First-principles data

Q: What does HSE06 give for Ga2SrAsPO7 in R3?
A: The E_f is -2.1 eV/atom.

Task: estimate the PET-MAD-S 1.6 (machine-learned potential) result for IrMo3Ta4 in Pmmm (+1.6% biaxial strain in the (001) plane).
Answer: average volume per atom 17 Å^3/atom